{"compound": "vacuum-separated ZrO2 (101) slab containing 5 cation planes and constructed from the non-centrosymmetric orthorhombic structure (space group Pca2_1)", "system": "polar axis c, bare", "method": "r²SCAN+rVV10", "remark": "not checked against measurements; it may have no barrier to the lower form; only metastable; the k-mesh can miss a band edge", "ionization energy at the positive polar face [eV]": 5.22, "ionization energy of the negative polar surface [eV]": 6.62, "electron affinity E_vac − EC on the side with positive bound polarization charge [eV]": 1.78, "Eea (negatively polarised face) [eV]": 3.17, "calculated band gap Eg (counting any surface states) [eV]": 3.44}